DFT results

With PBE0-D3(BJ)//ωB97X-D3(BJ), we obtain for the gas-phase dissociative ionization e⁻ + BMe(NEt2) → B(NEt2)⁺ + CH3 + 2 e⁻ (remark: not checked against measurements) a thermochemical threshold at 0 K of 10.77 eV.

With B2GP-PLYP-D3(BJ)//ωB97X-D3(BJ), we obtain for the gas-phase electron-impact dissociative ionization InH3(AsH3) + e⁻ → InH3⁺ (weakly bound complex) + AsH3 + 2e⁻ (remark: not checked against measurements) a thermochemical threshold at 0 K of 9.86 eV.

Calculations on the gas-phase ion-pair formation e⁻ + MnOF → MnF⁺ + O⁻ + e⁻ with ωB97M-V//ωB97X-D3(BJ) (remark: not checked against measurements; spin-contaminated) yield a thermochemical threshold at 0 K of 10.49 eV.

With B2GP-PLYP-D3(BJ)//ωB97X-D3(BJ), we obtain for the reaction TiF(OH)3(g) + e⁻ → Ti(OH)3⁺(g) + F⁻(g) + e⁻ (remark: not checked against measurements) a thermochemical threshold at 0 K of 9.73 eV.

Calculations on the gas-phase dissociative electron attachment e⁻ + Ru(NMe2) → Ru + NMe2⁻ with r2SCAN-D4//ωB97X-D3(BJ) (remark: not checked against measurements; an atom's spin-orbit lowering may be too small) yield a thermochemical threshold at 0 K of 1.90 eV.

Calculations on the fragmentation of an isolated FeO(OH)2 molecule into FeO(OH)⁻ and OH upon electron attachment with CCSD(T)//ωB97X-D3(BJ) (remark: not checked against measurements; some of this molecule's thresholds have a large triples correction) yield a thermochemical threshold at 0 K of 1.05 eV.

With ωB97M-V//ωB97X-D3(BJ), we obtain for electron-impact cracking of TeH(CF3) gas to Te(CF3)⁺ + H + 2e⁻ (remark: not checked against measurements) a thermochemical threshold at 0 K of 11.99 eV.

With B2GP-PLYP-D3(BJ)//ωB97X-D3(BJ), we obtain for the H-loss channel forming SeCl⁻ in DEA to gaseous SeHCl (remark: not checked against measurements) a thermochemical threshold at 0 K of 0.53 eV.